When a surface Zn atom (bonded to 3 O, and to F of the adsorbate; level with the adsorbate-free surface's top heavy atom) beside intact adsorbed MoF6 on bare w-ZnO(10-10) (adsorbed at a surface density of 0.75 × 10¹⁴ per cm²) is calculated with HSE06 ΔSCF on r²SCAN+rVV10 geometries (remark: its lab check passed, but had no case like this; at best metastable, as a reacted form is lower; a bond of the surface opens), the core-level Zn 2p3/2 binding-energy shift (relative to the substrate's own line) is 0.85 eV.
We ran r²SCAN ΔSCF on r²SCAN+rVV10 geometries on a Zn atom (in C2H5Zn; bonded to C, and to N of the surface) of the adsorbed product of the step ZnEt2 → ZnEt* + Et* on bare, unpassivated (10-10) AlN (adsorbed at a surface density of 1.08 × 10¹⁴ per cm²) (remark: not checked against measurements; the product may have lower forms) and found that its core-level Zn 2p3/2 binding-energy shift (relative to Zn bonded to 2 C in gaseous ZnEt2) is -0.88 eV, its initial-state part of the Zn 2p3/2 shift (relative to Zn bonded to 2 C in gaseous ZnEt2) is 0.61 eV and its final-state (screening) part of the Zn 2p3/2 shift (relative to Zn bonded to 2 C in gaseous ZnEt2) is -1.49 eV.
We ran PBEsol ΔSCF on r²SCAN+rVV10 geometries on a Zn atom (in C2H5Zn; bonded to C, and to 3 O of the surface) of the adsorbed product of the step O-H* + ZnEt2 → O-ZnEt* + C2H6 on O-terminated TiN(111) (1 ML of O on the sites of the next N layer, with H on one third of the O atoms) (adsorbed at a surface density of 1.08 × 10¹⁴ per cm²) (remark: not checked against measurements; an idealized termination; the product may have lower forms) and found that its core-level Zn 2p3/2 binding-energy shift (relative to Zn bonded to 2 C in gaseous ZnEt2, after adding the adsorbate-free surface's work function) is -2.58 eV.